DFT (r2SCAN) predicts that an In atom (neighbours O at 2.01, 2.07, 2.10, 2.24 and 2.35 Å; nearest metal Zn at 2.99 Å) in non-crystalline In-Zn oxide of metal composition In:Zn = 1:1 (pristine, quenched model 2) (remark: not checked against measurements; a learned potential made the glass) has an initial-state In 1s binding energy relative to the average for indium in the defect-free film of 0.06 eV.